With DFT-r2SCAN, we obtain for RbGaH4 (No. 216) (+1% biaxial strain parallel to (111), zero out-of-plane strain) a lowest q = 0 optical phonon frequency ν_opt (minus sign if imaginary) of -47.99 cm^-1, an average ε∞ of 2.485, a static refractive index n(0) averaged over directions of 1.577 and an optical anisotropy Δn (ne − no) of 0.000.
Calculations on Hf4IrAu (No. 123) (uniaxial strain ε = +1% along [001]) with DFT-PBEsol yield a lowest q = 0 optical phonon frequency ν_opt (minus sign if imaginary) of 64.43 cm^-1.
Calculations on YFe2GeSi (No. 107) with HISS (remark: doubtful: it relaxed to a cell whose proportions differ from the given one's by over 8%) yield a lowest q = 0 optical phonon frequency ν_opt (minus sign if imaginary) of -148.6 cm^-1.
Calculations on La2Y2PSbBi2 (No. 10) (ε_biax = -1.2% in the (100) plane) with DFT-PBEsol yield a lowest q = 0 optical phonon frequency ν_opt (minus sign if imaginary) of 53.88 cm^-1.
Calculations on GeTe2 (P-3m1) (on the lattice of PtTe2) with SevenNet-l3i5 (machine-learned potential) yield a lowest q = 0 optical phonon frequency ν_opt (minus sign if imaginary) of 57.91 cm^-1.
With DFT-PBEsol, we obtain for ordered Zr0.25Ti0.75S2 (No. 166) a lowest q = 0 optical phonon frequency ν_opt (minus sign if imaginary) of -51.87 cm^-1.
Calculations on Rb2PdH6 (No. 225) (uniaxial strain ε = -1.6% along [110]) with DFT-r2SCAN yield a lowest q = 0 optical phonon frequency ν_opt (minus sign if imaginary) of 76.52 cm^-1, an average ε∞ of 2.668 and a static refractive index n(0) averaged over directions of 1.633.
Calculations on BaPb3O4 (No. 107) with MACE-MPA-0 (machine-learned potential) yield a lowest q = 0 optical phonon frequency ν_opt (minus sign if imaginary) of 51.74 cm^-1.
Calculations on NiCu2Sn4 (No. 12) (uniaxial strain ε = +1% along [001]) with DFT-r2SCAN yield a lowest q = 0 optical phonon frequency ν_opt (minus sign if imaginary) of 73.52 cm^-1.
With DFT-r2SCAN, we obtain for CuAl (Pm-3m) (+0.8% biaxial strain in the (001) plane) (remark: doubtful: the k-mesh, or the interpolation on it, may be too coarse) a lowest q = 0 optical phonon frequency ν_opt (minus sign if imaginary) of 264.5 cm^-1.
With DFT (LDA), we obtain for I-Cu2WS4 (I-42m) a lowest q = 0 optical phonon frequency ν_opt (minus sign if imaginary) of 96.59 cm^-1.
Calculations on dicopper tin trisulfide (No. 44) (ε_biax = -2% in the (001) plane) with DFT-PBEsol yield a lowest q = 0 optical phonon frequency ν_opt (minus sign if imaginary) of 65.25 cm^-1.
With DFT-PBEsol, we obtain for LaCa4Mg (No. 123) a lowest q = 0 optical phonon frequency ν_opt (minus sign if imaginary) of 46.54 cm^-1, an e-ph resistivity at 300 K (I ∥ ab) of 57.58 μΩ-cm, a c-axis electron-phonon resistivity at 300 K of 166.6 μΩ-cm, a λep of 0.641 and a conduction-electron mean free path at 300 K of 3.130 nm.
Calculations on β-Sn (I41/amd) with DFT-HSE06 yield a lowest q = 0 optical phonon frequency ν_opt (minus sign if imaginary) of 47.38 cm^-1.
Calculations on In3Ga2AlP6 (Pmm2) with DFT-PBEsol yield a lowest q = 0 optical phonon frequency ν_opt (minus sign if imaginary) of 51.36 cm^-1.
With rVV10, we obtain for KrH2 (P42/mnm) a lowest q = 0 optical phonon frequency ν_opt (minus sign if imaginary) of -27.23 cm^-1.